HSE06 predicts that missing O atom with N added, near the boundary of amorphous Al$_{2}$O$_{3}$ on amorphous InGa$_{3}$Zn$_{2}$O$_{8}$ (distance from interface 1 into the amorphous Al$_{2}$O$_{3}$: 5.2 Å) (remark: one site in one model) has a net spin polarization N↑ − N↓ in charge state -1 of 0.00 μ_B, a d(N–Al), shortest bond of the N atom, q = -1 of 1.843 angstrom and an intrinsic atomic orbital charge, N atom, q = -1 of -1.11 e.
HSE06 ΔSCF on r2SCAN geometries predicts that an O atom (neighbours In at 2.08 Å (which has 6 O), In at 2.13 Å (6 O), In at 2.27 Å (5 O), In at 2.29 Å (6 O)) in In$_{2}$O$_{3}$ in the amorphous state (melt-quench model no. 4, without defects) (remark: not checked against measurements; a learned potential made the glass) has a XPS chemical shift ΔE$_{b}$ of the O 1s level relative to its mean in the defect-free film of 0.17 eV.
ωB97X-D3(BJ) predicts that gaseous NF3 (name: nitrogen trifluoride) has a Hirshfeld charge q(N) of 0.15 e and a Hirshfeld partial charge on each fluorine atom of -0.05 e.
B2GP-PLYP-D3(BJ)//ωB97X-D3(BJ) gives the gas-phase dissociative electron attachment e⁻ + AlS → Al⁻ + S (remark: not checked against measurements) a 0 K thermochemical limit for the reaction of 3.83 eV.
ωB97M-V//ωB97X-D3(BJ) predicts that gaseous Nb(O)Me3 (name: trimethyloxoniobium) has a niobium 4d content of the orbital containing the added electron in the relaxed negative ion of 79 %, a hydrogen 1s content of the orbital containing the added electron in the relaxed negative ion of 7 %, a carbon 2p content of the orbital containing the added electron in the relaxed negative ion of 5 % and a r$_{rms}$ of the extra electron's orbital in the relaxed anion of 1.6 angstrom.
r2SCAN+rVV10 predicts that the band of the symmetric N-H stretch of weakly hydrogen-bonded NH2 bonded to Si (one mode per cell) at the reacting site after the step N-H* + SiMe3(NMe2) → N-SiMe3* + HNMe2 on (2×1)-reconstructed Si(100) surface with each dimer capped by one NH$_{2}$ and one H and all NH$_{2}$ on the same side of the row (supercell cross-section 1.2 nm²) (remark: the product may have lower forms; rough for a hydrogen-bonded group) has an anharmonic wavenumber estimated from a Morse potential of 3326 1/cm.
HSE06 ΔSCF on r2SCAN+rVV10 geometries predicts that a surface O atom (bonded to 3 Al; accepting an H bond from O; 2.9 Å below the adsorbate-free surface's top heavy atom) beside intact adsorbed SiCl4 on amorphous Al2O3 with 7.2 OH per nm² (coverage 0.90 per nm²) (remark: its lab check passed, but had no case like this; one small patch, and a learned potential made the glass; the surface is metastable, as it has a lower form; a bond of the surface opens) has an O 1s core-level binding energy (CLBE, from the surface's pre-adsorption vacuum level, aligned to one measured peak) of 535.89 eV and an O 1s binding energy shift relative to the substrate peak of -0.10 eV.
PBEsol + Landauer transport gives the Σ67 (972)[-111] symmetric tilt grain boundary in fcc Ir (remark: the same calculation in r2SCAN missed its lab check) a specific resistance (resistance × area) of 0.475 fΩ m², a mean electron reflectivity of 49.1 % and a G/A (Landauer) of 1.033 ×10¹⁵ S/m².
r2SCAN+rVV10 predicts that the band of the antisymmetric N-H stretch of weakly hydrogen-bonded NH2 bonded to Si (2 modes per cell) at the reacting site after the step N-H* + Hf(MeCp)2Me(OMe) → N-Hf(MeCp)2(OMe)* + CH4 on β-Si3N4(0001) with 6.0 NH2 and 6.0 NH per nm² (1.5 nm² cell) (remark: such values missed their lab check in r2SCAN+rVV10; the product may have lower forms; rough for a hydrogen-bonded group) has an anharmonic wavenumber estimated from a Morse potential of 3435 1/cm.
LAK on r2SCAN geometries predicts that ZnO:Mo (P63mc, [Mo] = 1.2×10²¹ cm⁻³, 2.78% of Zn sites) (regular array of uncharged dopant atoms, r2SCAN-optimized cell of the undoped host, site point group 3m, spin-orbit effects omitted) (remark: not checked against measurements) has a mean energy of the second-lowest majority-spin Mo d level in the conduction band (above the valence band edge) of 3.46 eV, a bottom of the second-lowest majority-spin Mo d level in the conduction band (above the valence band edge) of 3.23 eV, a top of the second-lowest majority-spin Mo d level in the conduction band (above the valence band edge) of 3.99 eV, a filling of the second-lowest majority-spin Mo d level in the conduction band of 0.0 % and a share on Mo of the second-lowest majority-spin Mo d level in the conduction band of 56 %.
r2SCAN with spin–orbit coupling predicts that CaCu5-type Cu$_{5}$Y (remark: not checked against measurements) has a λ$_{ep}$ of 0.245, an electron–phonon transport coupling parameter λ$_{tr}$ for current along a of 0.242, a λ$_{tr}$,c of 0.293 and an ω$_{log}$ of 14.2 meV.
B3LYP-D4/C-PCM with no outer waters gives the MoO$_{3}$(C$_{6}$H$_{5}$O)(OH)²⁻ ion in water solution (trigonal bipyramidal, singlet, ligand bound by 1 phenolic O; ligand, in any protonation state: phenolate) a largest harmonic wavenumber of 3791 1/cm.